DFT results

The point defect N_B (4-fold site) in MgB4 [Pnma] (1 out of 32) was studied in r²SCAN+SOC, where its computed widest gap near the Fermi level equals 0.560 eV and its computed gap between filled and empty levels equals 0.560 eV.